Calculated properties

- ScZr3N4 [Cmmm]: r²SCAN volume 12 Å^3/atom
- SrCaSc4O8 [F-43m]: AM05 (remark: doubtful: it includes the strain energy of another functional's geometry) E_mix (ref. CaSc2O4 and SrSc2O4, both Fd-3m) 3.214 meV atom⁻¹
- CsNaCdTe2 [I-4m2]: GGA-PBEsol C13 11.04 GPa, C33 26.08 GPa, C44 8.89 GPa, ν_VRH 0.263, polycrystalline longitudinal sound velocity 2.553 km/s, isotropic aggregate V_S 1.449 km/s
- Ti2VGe2Si4 [C222]: r²SCAN bulk resistivity at room temperature 16 micro-ohm cm
- Sc2SbS [R-3m]: PET-OMat-S (machine-learned potential) B_0 75 GPa
- CuAl2PS2 [I-4m2]: WC lowest ω_opt(Γ) (< 0 if imaginary) 82.17 cm^-1
- Sc2VMoGa2 [P-4m2]: r²SCAN volume 18 Å^3/atom
- Nb2IrCo3 [R-3m], fixed Zr2IrCo3 cell: PBEsol+SOC mean density of states in a window of roughly ±0.2 eV centred on E_F 1.627 states/eV per atom, largest atomic spin magnetic moment 0.643 μ_B, max. abs. orbital moment on a single atom 0.043 μ_B
- KInF2Cl2 [P4/mmm]: HSE formation energy -2.2 eV per atom
- HgIn2Se4 [P-42m]: r²SCAN lowest ω_opt(Γ) (< 0 if imaginary) 37.66 cm^-1
- VSb4 [C2/c]: DFT-LDA (remark: doubtful: it includes the strain energy of another functional's geometry) formation energy 0.1 eV per atom
- Li2ReBr4Cl2 [P-1]: GGA-PBEsol (remark: not the ground state; doubtful) m_h* (harmonic average over directions) 1.833 m₀
- Hf2Nb2CN2 [Imm2]: MACE-MPA-0 (machine-learned potential) Hill shear modulus 123.0 GPa, isotropic Young's modulus in the Voigt–Reuss–Hill (VRH) scheme 317.1 GPa, ν_VRH 0.289, polycrystalline longitudinal sound velocity 6.211 km/s, isotropic aggregate V_S 3.384 km/s, Debye temperature (elastic) 479.5 K
- Sr4MgTe5 [I4/mmm]: PET-OMat-S (machine-learned potential) C44 15.43 GPa, ν_VRH 0.245, polycrystalline longitudinal sound velocity 3.597 km/s, isotropic aggregate V_S 2.090 km/s, Debye temperature (elastic) 209.0 K
- Ruddlesden-Popper Ba2SnO4 [I4/mmm], +1.6% biaxial strain in the (001) plane, other dimensions held: GGA-PBEsol calculated band gap 2.6 eV
- LiNCO [Cmcm]: r2SCAN+D3(BJ) volume 11 Å^3/atom